Simulation summary

ωB97X-D3(BJ) gives the gas-phase abstraction Sc(Me-amd)Cp2 + CH3 → Sc(CH3NC(CH3)NCH2)Cp2 + CH4 (Me-amd: N,N'-dimethylacetamidinate) a Sc Hirshfeld charge (first product) of 0.42 e, a newly formed C–H bond distance in product 2 of 1.10 Å, a second-product Mayer bond order for the newly created C–H bond of 1.00 and a partial atomic charge of carbon in the second product (Hirshfeld method) of -0.17 e.